When Ag4Al4S5O3 [P1] is calculated with GW (G₀W₀@r2SCAN), the calculated E_gap is 2.18 eV.
We ran PBEsol on In3Al2As3Sb2 [R3m, #160] (+1.5% biaxial strain in the (10-10) plane) and found that its volume per atom is 29.0 A^3/atom.
When LiMnCl6 [C2/m] (on the lattice of LiTcCl6) is calculated with PBEsol+DMFT, the largest persistent d-electron local moment in the paramagnet is 3.170 μ_B and the largest instantaneous d-shell magnetic moment is 3.406 μ_B.
When LaCu4In2 [I4/mmm, #139] (on the lattice of LaPd4In2) is calculated with HSE06, the calculated E_gap is 0.00 eV.
When Rb2PdCuF6 [Fm-3m, #225] (on the lattice of Rb2PdAgF6) is calculated with r2SCAN+rVV10, the spin polarisation near the Fermi level is 99.99 % and the max. atomic spin moment ms is 1.349 μ_B.
We ran r2SCAN on Li2RhIn [F-43m, #216] (on the lattice of Li2AgIn) and found that its mean NN distance is 2.834 Å and its average distance from the Rh site to its 8 nearest neighbors is 2.834 Å.
We ran r2SCAN on copper metavanadate (CuV2O6) [P-1, #2] and found that its calculated E_gap is 1.36 eV.
When HfRuI2Br4 [C2/m, #12] is calculated with TPSSh (remark: doubtful), the calculated E_gap is 2.28 eV.
We ran PET-OMAD-S (machine-learned potential) on W2SiGe [P2/m] and found that its bulk modulus B0 is 198 GPa.
We ran r2SCAN on ScNiSi [P-62m, #189] and found that its e-ph resistivity at 300 K (I ∥ ab) is 31.98 uOhm cm, its e-ph resistivity at 300 K (I ∥ c) is 18.74 uOhm cm, its dimensionless electron–phonon coupling λel-ph is 0.251 and its electron mean free path at 300 K is 9.221 nm.
When W2TiSiC4 [P3m1, #156] (+2% biaxial strain in the (0001) plane) is calculated with r2SCAN+rVV10, the calculated E_gap is 0.00 eV.
We ran PBEsol on SrInGaSe4 [I222, #23] and found that its mean high-frequency relative permittivity is 7.160 and its mean long-wavelength refractive index is 2.676.
We ran r2SCAN on Bi5SbWO12 [P1] and found that its lowest optical phonon frequency at Γ (imaginary shown as negative) is 60.93 cm⁻¹, its mean high-frequency relative permittivity is 5.859 and its mean long-wavelength refractive index is 2.420.
We ran r2SCAN+D3(BJ) on WMo2S5Te [P3m1, #156] and found that its formation energy is -0.86 eV/atom.
We ran PBEsol on thallium hexafluoroarsenate (TlAsF6) [R-3m, #166] and found that its volume per atom is 15.9 A^3/atom.
When B3GaSb4 [P3m1] is calculated with r2SCAN, the density of electronic states g(E) within roughly 0.2 eV on either side of the Fermi level is 0.117 states/eV per atom.